Calculated properties

Compound & Symmetry & System & Theory & Remark & Result \\
\hline
h-BN-like AlN with 6.25% Si and 2.08% compensating vacancies on the cation sublattice, constrained to be planar & - & wz (0001) in-plane lattice, ε$_{∥}$ = +3%, 1 SQS, Al$_{44}$Si$_{3}$N$_{48}$ & HSE06 on r²SCAN+rVV10 geometries & this method missed its lab check & computed bandgap energy (counting any defect levels) 4.57 eV \\
InAlP$_{2}$ & P$\bar{4}$m2, no. 115 & B incorporated on the P sublattice & r²SCAN with HSE06 band edges & such peaks were too low in GaN & luminescence peak if a centre of charge -1 captures an electron radiatively 0.91 eV \\
hydroxylated rutile SnO$_{2}$(110) (4.7 terminal OH nm⁻², 4.7 bridging OH nm⁻²) & - & reaction O-H* + SnBr4 → O-SnBr3* + HBr (first ligand exchange), periodic surface cell, 1.29 nm² & transition-state theory on rev-vdW-DF2//r²SCAN+rVV10 & r2SCAN+rVV10 missed its lab check on barriers; a lower path may exist; sensitive to the slab's thickness & log10(k/s⁻¹) from the adsorbed state at 300 °C 3.8; log10(k/s⁻¹) from the adsorbed state at 400 °C 5.2 \\
GaAlSb$_{2}$ & P$\bar{4}$m2, no. 115 & Cu incorporated on the Al sublattice, chemically ordered alloy & r²SCAN+rVV10 & - & copper Bader net charge at a total defect charge of -1 -0.02 e; copper Bader net charge at a total defect charge of -2 -0.04 e \\
Os & P6$_{3}$/mmc, no. 194 & vacancy-assisted Na migration, replacing osmium, with an osmium-site vacancy as its partner & PBEsol on r²SCAN geometries & not checked against measurements & in-plane migration barrier, (001) plane 3.09 eV; upper bound on the migration barrier for three-dimensional diffusion 3.22 eV; energy of the highest solute–vacancy exchange transition state above the lowest-energy solute–vacancy pair 0.70 eV; solute–vacancy binding energy (positive = attractive) 0.49 eV \\
MgO & Fm-3m & Ni on Mg's site, net spin 0 μB at charge +2 and 1 μB at charge +1 & r2SCAN meta-GGA & such values missed their lab check & emission FWHM at 0 K for electron capture in charge state +2 0.67 eV \\
MoSi$_{2}$ & - & [1$\bar{1}$0]-oriented step edge on the (110) face, C11b structure, unreconstructed single-layer step on the vicinal (3 3 $\bar{2}$) surface, 11.7 Å terraces, third-lowest-energy edge termination (PBEsol, midway chemical potentials), least-coordinated atom Mo with 5 neighbours, 1 Si atom per period short of bulk plus terraces & DFT (PBEsol) & such dipoles came out smaller than the few measured ones & step dipole per period along the edge (positive values lower the work function) 0.533 D \\
the reaction RhCl(PF3)2* → Rh(PF3)2* + Cl* on Rh(211) precovered with 5.6 Cl per nm² & - & 1.78 nm² cell & r²SCAN+rVV10//rev-vdW-DF2 & the same calculation in rev-vdW-DF2 missed its lab check on clean surfaces' barriers; a bond is so stretched that an adsorbate may be little more than its pieces; an adsorbed state may be short-lived; it may split as it lands; the saddle has no imaginary mode on a rigid slab; the slab's lower magnetic state isn't used & forward activation barrier from the adsorbed reactant 0.35 eV \\
hcp Co & P63/mmc & In migration by the vacancy mechanism, path: the lowest for long-range travel, on Co's site, paired with a vacancy of Co & RPBE & a rival form or path lies close; this method missed its lab check & volume of migration, defined as +∂E$_{m}$/∂p 2.2 Å³; rate of change of the diffusion barrier with equibiaxial tensile strain in the (001) plane -18 meV/%; minimum strain derivative of the migration barrier over orientations, uniaxial stress along [100] (tensile strain positive) -41 meV/%; max. dE_m/dε over orientations (uniaxial stress ∥ [100], tensile ε > 0) 50 meV/% \\
(0001)-oriented α-Al$_{2}$O$_{3}$ with a hydroxylated surface (15.3 bridging OH sites/nm²) & - & gain peak (mostly the O-H stretch of hydrogen-bonded OH bonded to two Al and Hf; the lower in wavenumber of 2 such) in the infrared difference spectrum (after less before, reacting groups only, field normal to the surface, 20 cm-1 line width) of the step O-H* + Hf(OMe)4 → O-Hf(OMe)3* + MeOH, supercell cross-section 1.4 nm² & r²SCAN+rVV10 & not checked against measurements; the product may have lower forms & gain in integrated IR intensity per cell, taken as that of one line of matching height 1.8 km/mol \\
single Nb atom adsorbed at the B step edge (triangular microfacet) of Pt(111) & - & - & transition-state theory on RPBE with PBEsol's prefactor & the same calculation in r2SCAN+rVV10 missed its lab check on barriers; the adatom is metastable, as it's lower once it enters or rearranges the surface; the program warned about an electronic state & hopping rate per path along the step edge, at its foot, at 25 °C 16000 s⁻¹; hopping rate per path along the step edge, at its foot, at 100 °C 700000 s⁻¹; hopping rate per path along the step edge, at its foot, at 250 °C 5.2e+07 s⁻¹; hopping rate per path along the step edge, at its foot, at 400 °C 5.7e+08 s⁻¹ \\
gaseous AsO & - & name: arsenic monoxide & binary-encounter-Bethe (BEB) theory on G0W0 levels//ωB97X-D3(BJ) & not checked against measurements & ionization rate constant K$_{iz}$ for Maxwellian electrons at T$_{e}$ = 2 eV 2.3e-16 m³/s; ionization rate constant K$_{iz}$ for Maxwellian electrons at T$_{e}$ = 3 eV 1.5e-15 m³/s; ionization rate constant K$_{iz}$ for Maxwellian electrons at T$_{e}$ = 5 eV 8.6e-15 m³/s; ionization rate constant K$_{iz}$ for Maxwellian electrons at T$_{e}$ = 10 eV 4e-14 m³/s \\
the reaction Cu(hfac)(cod)* → Cu(hfac)* + cod* on Al/Cu-terminated θ-CuAl2(101) & - & cod: 1,5-cyclooctadiene, hfac: hexafluoroacetylacetonate & harmonic transition-state theory on optB88-vdW//rev-vdW-DF2 & the same calculation in rev-vdW-DF2 missed its lab check on barriers; it probably has a faster way to split & log10(k$_{1}$/s⁻¹), forward step, T = 200 °C 9.7; log10(k$_{1}$/s⁻¹), forward step, T = 300 °C 10.4; log10(k$_{1}$/s⁻¹), forward step, T = 400 °C 10.9; log10 of the site-normalized backward rate constant in s⁻¹ at unit coverages, 300 °C 6.5; log10 of the reactive sticking coefficient at 300 °C 0.0 \\
GaN(0001) with θ(OH) = 0.75 and θ(H$_{2}$O) = 0.25 per top-layer Ga atom & - & reaction O-H* + ZnEt2 → O-ZnEt* + C2H6 (first ligand exchange), periodic surface cell, 1.05 nm² & ωB97M-V//r²SCAN+rVV10 & r2SCAN+rVV10 missed its lab check on barriers; a higher saddle may lie on the way; other bonds change too; the polar slab has an unscreened field; the saddle covers only a later part of the step & activation barrier relative to the start of the reaction pathway 0.05 eV; apparent activation energy (TS relative to the separated reactants) -2.49 eV; overall energy barrier including desorption (largest rise from any state to a later one) 0.25 eV \\
monoclinic HfO$_{2}$ & P2$_{1}$/c, no. 14 & Br incorporated on the O sublattice, charge 0, spin 1/2, on the O site with 3 Hf at a mean 2.08 Å, about C1 symmetry, nucleus: O with 4 Hf at 2.08 to 2.29 Å, 2.08 Å from the atom with the most spin & HSE06 hybrid DFT & - & ¹⁷O principal hyperfine coupling constant (smallest in magnitude) 6.48 MHz; ¹⁷O principal hyperfine coupling constant (middle by magnitude) 9.12 MHz; largest-magnitude principal value of the ¹⁷O hyperfine tensor -13.4 MHz; core-polarization contribution to the ¹⁷O isotropic hyperfine coupling constant 3.35 MHz \\
c-Si & - & substitutional Bi paired with substitutional C, charge 0, spin 1/2, about C3v symmetry, nucleus: Si with 4 Si at 2.35 to 2.36 Å, 9.35 Å from the atom with the most spin, mean of 3 alike & HSE06 hybrid DFT & - & integrated spin magnetization in the atom's Voronoi volume 0.004 electrons; s contribution to the site's PAW-sphere spin magnetisation 0.001 electrons \\
a-InGaZnO$_{4}$ (cooling rate 3 K/ps) & - & O atom (neighbours Ga at 1.81 Å (which has 4 O), In at 2.13 Å (6 O), In at 2.20 Å (5 O), In at 2.63 Å (5 O); 2.5 Å from the defect) at an O vacancy (charge 0; the missing O was bonded to 2 In and 1 Ga; nearest metals Ga at 1.5 Å, In at 1.8 Å, In at 2.4 Å, Zn at 3.2 Å and Zn at 3.2 Å), broadening = 1 eV, energy calibrated to expt. ZnO peak & LAK with a full core hole on r²SCAN geometries & such values missed their lab check; a learned potential made the glass & O K-edge XANES onset energy at σ = 0.25 Mb 531.76 eV; O K-edge XAS centroid (528–548 eV) 538.62 eV; position of the 1st of 3 absorption peaks at the O K edge 533.4 eV; position of the 2nd of 3 oxygen K-edge absorption peaks 540.7 eV; O K-edge XAS peak energy E$_{peak}$ (3rd of 3) 547.0 eV \\
reaction Hf(N(CH3)2)2Cp(NH)* → Hf(HN(CH3)2)(N(CH3)2)CpN* on Hf/N-terminated HfN(100) & - & - & RPBE//rev-vdW-DF2 & this method puts whole depositions too far uphill & energy of reaction with all species adsorbed separately 0.97 eV \\
TaN & P$\bar{6}$m2, no. 187 & Ge incorporated on the N sublattice, rich limits from the elemental reference phases or the onset of spontaneous vacancy formation, neglecting secondary compound phases & r2SCAN meta-GGA & not checked against measurements; may not be converged with the cell's size & Ge impurity formation energy in the Ta-rich limit, referenced to bulk Ge 4.44 eV; Ge impurity formation energy in the N-rich limit, referenced to bulk Ge 7.09 eV \\
Ru(10-10) with 4.4 F per nm² on its terrace & - & etch step *RuO3 + *F → RuO3F(g) (the Ru is an adatom, and takes F from the terrace), 0.92 nm² cell & rev-vdW-DF2//r²SCAN+rVV10 & not checked against measurements; its electronic state is in doubt; r2SCAN+rVV10's magnetism here may be an artefact; the open-shell product is less sure & reaction energy to the separated products 6.16 eV; E$_{des}$ of the gaseous product 6.39 eV \\
gas-phase dissociative ionization e⁻ + MnCp(CO)2(OH2) → Mn(CO)2(OH2)⁺ + Cp + 2 e⁻ & - & - & B2GP-PLYP-D3(BJ)//ωB97X-D3(BJ) & not checked against measurements; spin-contaminated & minimum energy thermochemically required for the reaction at 0 K 10.55 eV \\
transition state for the gas-phase protolysis reaction NbCl$_{5}$ + PH$_{3}$ → Nb(PH$_{2}$)Cl$_{4}$ + HCl & - & on the singlet potential energy surface & ωB97X-D3(BJ) & - & d(Nb–Cl) of the breaking bond 2.72 angstrom; breaking-bond Nb-Cl MBO 0.52; d(H–P) of the breaking bond 1.77 angstrom; breaking-bond H-P MBO 0.37; length of the developing niobium–phosphorus bond 2.57 angstrom; BO_Mayer(Nb–P) of the forming bond 0.89 \\
H/Ge(110) at a coverage of one H on every top-layer Ge atom & - & etch step (*Ge)(*GeH)2GeBr + HBr(g) → (*GeH)2GeBr2 + *GeH (HBr breaking the Ge-Ge back bond), supercell cross-section 1.36 nm² & transition-state theory on RPBE//r²SCAN+rVV10 & r2SCAN+rVV10 missed its lab check on barriers & decadic logarithm of the barrier-crossing frequency per vacant site in s⁻¹ from the gas at 1 Torr and 25 °C -30.2; decadic logarithm of the barrier-crossing frequency per vacant site in s⁻¹ from the gas at 1 Torr and 250 °C -15.7; decadic logarithm of the barrier-crossing frequency per vacant site in s⁻¹ from the gas at 1 Torr and 600 °C -7.8 \\
antipolar o-ZrO$_{2}$ (Pbca) with uncompensated V_O on 3.12% of O sites & - & Zr$_{32}$O$_{62}$ cell, energetically most favorable orientation of this phase when held to the polar phase's (001) plane at +2% equibiaxial strain & r²SCAN+rVV10 & not checked against measurements & energy above the polar Pca2_1 film -17.8 meV per formula unit \\
amorphous indium gallium zinc oxide with an atomic ratio of In:Ga:Zn = 1:4:1 & - & O atom (bonded to 1 In and 2 Ga; 2.39 Å from the defect) at an O vacancy holding one H (charge -1; as H on metal; the missing O was bonded to 2 Ga and 1 Zn; nearest metals Ga at 1.3 Å, Ga at 1.7 Å, Zn at 2.1 Å, Ga at 3.0 Å and Ga at 3.5 Å) & r2SCAN meta-GGA & not checked against measurements; a learned potential made the glass; metals trap two of the electrons, and in HSE06 such forms are almost never as stable as charge +1; without the cell's charged background, about 0.2 eV higher per unit of positive charge; with the core hole its sign may differ & initial-state ΔBE(O 1s) vs. the O mean in the defect-free film -0.28 eV; defect-induced initial-state shift in the O 1s binding energy of the same atom -0.08 eV \\
monoclinic ZrO$_{2}$ & - & C incorporated on the O sublattice, O site with CN = 3, net defect charge -2 e & HSE06 hybrid DFT & - & smallest eigenvalue of the on-site force-constant matrix of C 4.0 eV/Å²; on-site IFC of C (intermediate axis) 20.8 eV/Å²; maximum principal value of the onsite force-constant tensor Φ$_{ii}$ of the carbon atom 37.2 eV/Å² \\
amorphous indium-gallium oxide (2:1 In:Ga) & - & In atom (bonded to 4 O; to 5 O without the defect; 2.23 Å from the defect) at an O vacancy with one H 4.3 Å away (charge -1; as H on metal; the missing O was bonded to 2 In and 1 Ga; the metals nearest to the vacant site are In at 1.8 Å, In at 2.0 Å, In at 2.2 Å, In at 2.3 Å and In at 3.8 Å) & LAK on r²SCAN geometries & such values missed their lab check, which had only other elements; a learned potential made the glass; it may ionize in a larger cell; metals trap two of the electrons, and in HSE06 such forms are almost never as stable as charge +1 & QCC C_Q for In-115 235 MHz \\
pristine W(100) & - & one impact of a neutral 25 eV He atom, incidence along the surface normal, lateral distance 1.63 Å to an W atom at the top and 1.06 Å to an W atom 1.5 Å below the top, slab temperature 0 K & r²SCAN molecular dynamics & the slab is thin for this impact; one trajectory, not a mean & maximum depth d$_{max}$ of He below the topmost host atom (negative above it) 9.67 angstrom \\
Ta$_{3}$N$_{5}$ & Cmcm, no. 63 & Ag incorporated on the Ta sublattice, Wyckoff position 8f, coordinated by 6 N at 2.09 Å on average & r2SCAN meta-GGA & - & d$_{min}$(Ag–N), q = +4 2.07 angstrom; silver displacement from the lattice site in the +4 charge state 0.10 angstrom; d$_{min}$(Ag–N), q = +2 2.23 angstrom; silver displacement from the lattice site in the +2 charge state 1.56 angstrom; d$_{min}$(Ag–N), q = -3 2.06 angstrom; silver displacement from the lattice site in the -3 charge state 0.13 angstrom \\
tetragonal BaTiO$_{3}$ & - & Au incorporated on the Ti sublattice, chemical potentials referenced to the elemental phases & HSE06 hybrid DFT & the perfect host is probably unstable at 0 K; a hybrid suits this metal reservoir poorly; not checked against measurements & E$_{form}$ (E$_{F}$ at midgap) 10.80 eV; most stable charge state with the Fermi level at midgap -1 e; E$_{form}$ at the VBM (q = +1) 10.16 eV; E$_{form}$ at the VBM (q = -1) 12.47 eV; E$_{form}$ at the VBM (q = -2) 14.53 eV; E$_{form}$ at the VBM (q = -3) 17.02 eV \\
bilayer of α-In2Se3-type In2S3 (fourfold side up) on α-In2Se3-type In2S3 (fourfold side down) in AbBcA AcBbA stacking & - & out-of-plane pressure of 1 GPa, stacking labeled bottom to top, anions in uppercase & optB86b-vdW & not checked against measurements; a layer's own planes slip at some shifts, so it may keep its form only by symmetry & energy (enthalpy) relative to AbBcA BaCcB stacking 164.01 meV per unit cell; d$_{int}$ (distance between the layers' facing atomic planes) 3.499 angstrom \\
gaseous SnF4(thf) & - & name: tetrafluoro(tetrahydrofuran)tin & G0W0@ωB97X-D3(BJ)//ωB97X-D3(BJ) & - & ionization energy of occupied level 1, counted from the highest, degenerate levels grouped 12.0 eV \\